1. V_O near the interface of m-ZrO2 (001) over amorphous SiO2, layer: amorphous SiO2, distance from interface 1: 0.6 Å, bonded atoms: 1 Si + 1 Zr: r²SCAN (remark: one site in one model; one charge is only metastable; the same calculation in HSE06 missed its lab check) CTL (0/-1) relative to the m-ZrO2 VBM 4.26 eV